## amorphous Al2O3 with 7.2×10¹⁴ OH/cm², MoO2Cl2 adsorbed on a full inhibitor layer of hexanethiol (bound by HexSH + OH* → C6H13S* + H2O; 4.5 per nm²), surface cell area 1.11 nm², p = 10 Pa
transition-state theory on rev-vdW-DF2//r2SCAN+rVV10 results
remark: not checked against measurements; one patch of a glass that a learned potential made; the slab has a lower form; with estimated vibrations
log10 θ_mol,eq (fractional, non-reactive) at 400 °C: -11.9

## clean TiN (100) facet, tricarbonyl(trimethylenemethane)ruthenium adsorbed on a full inhibitor layer of butanethiol (bound by BuSH → C4H9S* + ½ H2; 5.6 per nm²), surface cell area 1.78 nm², p = 10 Pa
transition-state theory on r2SCAN+rVV10 results
remark: not checked against measurements; its electronic state is in doubt; the reference layer relaxed to a lower form; with estimated vibrations
log10 θ_mol,eq (fractional, non-reactive) at 250 °C: -11.5

## bare Ru(0001), bis(cyclopentadienyl)ruthenium adsorbed on a full inhibitor layer of acetic acid (bound by AcOH → C2H3O2* + ½ H2; 7.6 per nm²), less one molecule per cell,, 1.57 nm² cell, gas at 10 Pa
transition-state theory on rev-vdW-DF2//r2SCAN+rVV10 results
remark: not checked against measurements; with estimated vibrations
log10 θ_mol,eq (fractional, non-reactive) at 250 °C: -9.4

## amorphous HfO2 with 6.7×10¹⁴ OH/cm², MoCl5 adsorbed on a full inhibitor layer of acetic acid (bound by AcOH + OH* → C2H3O2* + H2O; 6.7 per nm²), surface cell area 1.19 nm², p = 10 Pa
transition-state theory on rev-vdW-DF2//r2SCAN+rVV10 results
remark: not checked against measurements; one patch of a glass that a learned potential made; with estimated vibrations
log10 θ_mol,eq (fractional, non-reactive) at 400 °C: -6.6

## bare W(110) surface, bis(tert-butylimido)bis(dimethylamido)molybdenum adsorbed on a full inhibitor layer of butanal (bound by butanal → C4H7O* + ½ H2; 4.0 per nm²), surface cell area 1.48 nm², p = 10 Pa
transition-state theory on rev-vdW-DF2//r2SCAN+rVV10 results
remark: not checked against measurements; with estimated vibrations
log10 θ_mol,eq (fractional, non-reactive) at 250 °C: -11.3

## bare Co(0001) surface, bis(ethylcyclopentadienyl)ruthenium adsorbed on a full inhibitor layer of (dimethylamino)trimethylsilane (bound by SiMe3(NMe2) → SiC5H14N* + ½ H2; 2.0 per nm²), surface cell area 1.47 nm², p = 10 Pa
transition-state theory on r2SCAN+rVV10 results
remark: not checked against measurements; with estimated vibrations
log10 θ_mol,eq (fractional, non-reactive) at 250 °C: -6.6

## amorphous SiO2 with 4.1×10¹⁴ OH/cm², tetrakis(ethylmethylamido)hafnium adsorbed, surface cell area 1.45 nm², p = 10 Pa
transition-state theory on rev-vdW-DF2//r2SCAN+rVV10 results
remark: not checked against measurements; one patch of a glass that a learned potential made; the slab has a lower form
log10 θ_mol,eq (fractional, non-reactive) at 250 °C: -6.0

## amorphous Si3N4 with 4.3 NH2 and 4.3 NH per 100 Å² of surface, WF6 adsorbed, surface cell area 1.16 nm², p = 10 Pa
transition-state theory on rev-vdW-DF2//r2SCAN+rVV10 results
remark: not checked against measurements; one patch of a glass that a learned potential made; the adsorbed molecule has a nearly broken bond; the slab has a lower form
log10 θ_mol,eq (fractional, non-reactive) at 250 °C: -6.0

## adsorbate-free Ge(100) with p(2×2) dimer buckling, GeH4 adsorbed, surface cell area 1.28 nm², p = 10 Pa
transition-state theory on optB88-vdW//r2SCAN+rVV10 results
remark: not checked against measurements
log10 θ_mol,eq (fractional, non-reactive) at 250 °C: -7.6

## bare NiSi(010), in the setting Pnma, whose b is the shortest axis, HfCl4 adsorbed on a full inhibitor layer of aniline (bound by aniline → C6H6N* + H*; 2.7 per nm²), less one molecule per cell,, 1.13 nm² cell, gas at 10 Pa
transition-state theory on rev-vdW-DF2//r2SCAN+rVV10 results
remark: not checked against measurements; the slab has a lower form; with estimated vibrations
log10 θ_mol,eq (fractional, non-reactive) at 250 °C: -3.2

## bare Cu(110) surface, (dimethylamino)trimethylsilane adsorbed, surface cell area 1.08 nm², p = 10 Pa
transition-state theory on rev-vdW-DF2//r2SCAN+rVV10 results
remark: this method missed its lab check on desorption
log10 θ_mol,eq (fractional, non-reactive) at 250 °C: -5.6

## amorphous Ta2O5 with 4.7×10¹⁴ OH/cm², tetrakis(dimethylamido)hafnium adsorbed on a full inhibitor layer of butanethiol (bound by BuSH + OH* → C4H9S* + H2O; 3.1 per nm²), surface cell area 1.27 nm², p = 10 Pa
transition-state theory on HSE06-D3(BJ)//r2SCAN+rVV10 results
remark: not checked against measurements; one patch of a glass that a learned potential made; the slab has a lower form; with estimated vibrations
log10 θ_mol,eq (fractional, non-reactive) at 250 °C: -7.7